Computed values

PBE+D3(BJ) run on SnPtS2Se2 (P2/m, No. 10) (remark: doubtful: the gap is so narrow that the bands may be inverted) finished: hole effective mass (harmonic mean over directions) = 0.272 m₀
PBE run on HfTiN2 (P-6m2, No. 187), with the lattice vectors of HfZrN2 finished: electronic DOS in a window of about ±0.2 eV centered on the Fermi energy = 0.313 states/eV per atom
r²SCAN run on Ga2PAs (Pmn2_1, No. 31) finished: mean atomic volume = 21.5 A^3/atom
LDA run on HfNb2TiO8 (Cmm2, No. 35), ε_[001] = +1.5%, uniaxial finished: net spin moment = 0.00 μ_B/atom
PBE+D3(BJ) run on Cd2AsCl (P3m1) finished: softest optical mode frequency at q = 0 (negative if unstable) = 20.61 cm⁻¹
LDA run on MnSnO4 (Cmmm, No. 65) finished: unit cell dimension a = 6.380 Å, unit-cell parameter b = 6.467 Å, c-axis length = 3.028 Å, ρ_calc = 6.317 g/cm³, ⟨d_NN⟩ = 1.901 Å
PET-OMAD-S+D3(BJ) (machine-learned potential) run on Sc2GaAlN4 (P3m1, No. 156) finished: softest optical mode frequency at q = 0 (negative if unstable) = 101.6 cm⁻¹
SevenNet-l3i5 (machine-learned potential) run on Sr2SbCl (P4/mmm, No. 123) finished: softest optical mode frequency at q = 0 (negative if unstable) = 17.21 cm⁻¹
rev-vdW-DF2 run on GeSiC2 (P-6m2, No. 187) finished: unit cell dimension a = 3.168 Å, c-axis length = 6.932 Å, ρ_calc = 3.438 g/cm³, ⟨d_NN⟩ = 1.829 Å
HSE06@PBE run on In3GaAl2N6 (P3m1, No. 156), (10-10) biaxial strain, ε_∥ = +1.5%, ε_⊥ = 0 finished: computed minimum direct band gap = 1.098 eV
LDA run on HfTiO4 (I-4m2, No. 119) (remark: doubtful) finished: softest optical mode frequency at q = 0 (negative if unstable) = -46.25 cm⁻¹
HSE06@PBE run on LaYO3 (P-3m1, No. 164), (0001) in-plane biaxial strain of +1.2% finished: computed minimum direct band gap = 5.770 eV